Calculated properties

formula; symmetry; system; functional; remark; result
InCsS₂; R-3m, rhombohedral; -; r²SCAN; -; hole mass (harmonic mean over directions) 0.745 m_e
AlPtSc; P-62m, hexagonal; lattice fixed to that of ScPtGa; BEEF-vdW; -; density of states within about 0.2 eV of the Fermi level 0.687 states/eV per atom
Mn₂SrC₂; I4/mmm, tetragonal; -; PBEsol; doubtful: it relaxed to a cell whose proportions differ from the given one's by over 8%; "elastic constant C13 45.95 GPa; elastic constant C33 173.3 GPa; elastic constant C44 31.65 GPa; largest spin moment on one atom 0.757 μB; Poisson's ratio (Hill average) 0.257; longitudinal speed of sound in a polycrystal 6.018 km/s"
Mg₂YSi₂; C2/m, monoclinic; -; PBEsol; -; mean distance from the Mg site to its 8 nearest neighbours 2.806 Å
orthorhombic PtSi; Pnma; +4.5% shear strain between [010] and [100]; r²SCAN; -; "mean distance to the nearest neighbour 2.414 Å; shortest distance from Si to its first shell of neighbours 2.414 Å; longest distance from Si to its first shell of neighbours 2.886 Å"
PdHfBa₂O₆; Fm-3m, cubic; -; HSE06; -; calculated smallest direct gap 2.892 eV
Mo3WO12; Cm; -; PET-MAD-S 1.6 (machine-learned potential); -; volume 14 Å³ per atom
Pd₂NiMg; P4/mmm, tetragonal; -; r²SCAN; doubtful; "density of states within about 0.2 eV of the Fermi level 0.696 states/eV per atom; mean Fermi velocity 3.494 10⁵ m/s"